| Formula | Space group | Functional | Shear modulus [GPa] | Modulus of elasticity [GPa] |
|---|---|---|---|---|
| WFeSi | Pnma | DFT (r2SCAN) | 132.5 | 334 |
| K3Ag3As2 | R-3m | r2SCAN+rVV10 | 14 | 35 |
| RbPt3Hg4Bi | P6/mmm | DFT (r2SCAN) | 23 | 63 |
| FeCoAl5 | Cm | DFT (r2SCAN) | 83 | 202 |
| chalcopyrite copper aluminum disulfide | - | DFT-PBE | 35 | 93 |
| RbIn3Te4 | P4/mcc | r2SCAN+rVV10 | 14.8 | 36.7 |
| SrLuCuS3 | Cmcm | r2SCAN+rVV10 | 31 | 80 |
| La2Lu2IrAu3 | Pm | DFT (r2SCAN) | 21 | 58 |